First-principles data

Formula  Symmetry  System  Theory  Remark  Formation energy [eV/atom]
RbAuF4 (rubidium tetrafluoroaurate)  P4/mmm  -  HSE  doubtful: it includes the strain energy of another functional's geometry  -1.57
Ga5N3P2  R3m  -  r²SCAN  -  -0.35
Zr6NiSe2  P-62m  -  SevenNet-l3i5 (machine-learned potential)  -  -0.73
LaRuGeSi  P2_1/m  -  vdW-DF3-opt1  -  -0.85
MgCo2O3  C2/m  -  GGA-PBEsol  -  -1.33
SnBi4S7  P-3m1  -  vdW-DF-cx  -  -0.53
Al2NAs  R-3m  -  r²SCAN  -  -0.22
B6P3AsSb2  P3m1  -  r²SCAN  -  -0.01
Ba2BiVN4  P4mm  -  GGA-PBEsol  doubtful  -0.53
BaAgAl2  R-3m  -  vdW-DF-C09  -  -0.24
HfSTe  Aem2  -  r²SCAN  doubtful: it includes the strain energy of another functional's geometry  -1.39
MgCd3SeTe3  R3m  -  SG4  -  -0.50
YSiGe  P-6m2  33% unlike-species pairs, P-6m2 ordering  GGA-PBEsol  -  -0.56
Sr4PbS5  I4/mmm  -  r²SCAN  -  -2.11
HfVN2  Pmmn  -  PET-OMat-S (machine-learned potential)  not the ground state  -1.40
Li2RuO3 (lithium ruthenate)  C2/m  -  GGA-PBEsol  -  -1.62